Calculated properties

Ti15TaO32 (P-4m2) / r²SCANh / calculated energy band gap: 0.00 eV
rodolicoite (FePO4) / r²SCAN+U / calculated energy band gap: 3.01 eV
Gd2Mn3Cu9P7 (P-6) / r2SCAN meta-GGA / calculated energy band gap: 0.00 eV
Be2PbSiP4 (I-4) / HSE06 hybrid DFT / calculated energy band gap: 0.63 eV
SrCaYBiO6 (P-1) / HSE06 hybrid DFT / calculated energy band gap: 3.87 eV
stannite CuZn2InS4 (I-42m) / HSE06+D3 / calculated energy band gap: 2.20 eV
Ca47NiSn16O16 (Fmm2) / HSE06 hybrid DFT / calculated energy band gap: 0.00 eV
GdSiBr (P-3m1) / HSE06 hybrid DFT / calculated energy band gap: 0.00 eV